Calculations on Mg4BiAsN6 [Cm, monoclinic] (on the lattice of Mg4BiSbN6) with HSE yield a calculated E_g^dir of 2.208 eV.
In the lab, CaO (phase not stated) shows a smallest direct gap of 6.88 eV (2 K, at X). With HSE, we obtain for CaO [P63mc, hexagonal] a calculated E_g^dir of 5.204 eV.
Calculations on Cs2HgSiSe4 [I-42m, tetragonal] with HISS yield a calculated E_g^dir of 3.194 eV, a Hill shear modulus of 8.74 GPa, an isotropic Young's modulus in the Voigt–Reuss–Hill (VRH) scheme of 23.08 GPa, an elastic constant C11 of 35.19 GPa, an elastic constant C12 of 10.91 GPa and an elastic constant C13 of 6.32 GPa.
With DD-PBE0, we obtain for Ca4PCl5 [C2/m, monoclinic] (-2% uniaxial strain along [100]) a calculated E_g^dir of 3.934 eV.
Calculations on K2NaAuO [P4/mmm, tetragonal] with vdW-DF3-opt2 yield a calculated E_g^dir of 0.796 eV.
Calculations on Cd2HgSeTe2 [Cm] with HSE12s yield a calculated E_g^dir of 0.920 eV.
Calculations on RbBeSb [P-6m2] with HSE yield a calculated E_g^dir of 1.485 eV, a reciprocal of the direction-averaged inverse hole effective mass of 0.302 m0, a Hill shear modulus of 23.34 GPa, an isotropic Young's modulus in the Voigt–Reuss–Hill (VRH) scheme of 56.19 GPa, an elastic constant C11 of 92.79 GPa and an elastic constant C12 of 23.11 GPa.
Calculations on LiZnPO4 [I-4, tetragonal] with r2SCAN0 yield a calculated E_g^dir of 8.277 eV.
Calculations on BeCd4Se3Te2 [Imm2, orthorhombic] (at 2 GPa) with HSE yield a calculated E_g^dir of 1.465 eV.
Calculations on MgZn4Se3Te2 [R3m] (+2% biaxial strain in the (0001) plane, other dimensions held) with r2SCAN+rVV10 yield a calculated E_g^dir of 1.080 eV.
Calculations on ZnN6 [C2, monoclinic] (+3% uniaxial strain along [100]) with DD-RSH-CAM yield a calculated E_g^dir of 6.943 eV.
With HSE, we obtain for CsRb3H4Po4 [Imm2] (remark: doubtful) a calculated E_g^dir of 0.638 eV.